First-principles data

When MgGeN2 (P3m1) (at 4 GPa) is calculated with PET-OMat-S (machine-learned potential), the lowest optical phonon at the zone centre (negative if imaginary) is 141.1 cm⁻¹.
We ran PET-OMat-S (machine-learned potential) on tetragonal AlGa2Sc2N5 (I4mm) and found that its lowest optical phonon at the zone centre (negative if imaginary) is -115.4 cm⁻¹.
We ran MACE-MPA-0+D3(BJ) (machine-learned potential) on tetragonal SnO2 (P42/nmc) (2 GPa) and found that its lowest optical phonon at the zone centre (negative if imaginary) is 14.81 cm⁻¹.
When HfWTi3C5 (R3m) is calculated with PET-OMAD-S (machine-learned potential), the lowest optical phonon at the zone centre (negative if imaginary) is 91.71 cm⁻¹.
When rhombohedral Mg2GeSiO6 (R3) is calculated with PBE, the lowest optical phonon at the zone centre (negative if imaginary) is 230.6 cm⁻¹.
When TlLuTe2 (R-3m) is calculated with PBEsol, the lowest optical phonon at the zone centre (negative if imaginary) is 46.66 cm⁻¹.
When Ge2CO6 (C222) is calculated with PBE, the lowest optical phonon at the zone centre (negative if imaginary) is -172.3 cm⁻¹.
When trigonal ZnCaO2 (P3m1) is calculated with BLYP, the lowest optical phonon at the zone centre (negative if imaginary) is 104.9 cm⁻¹.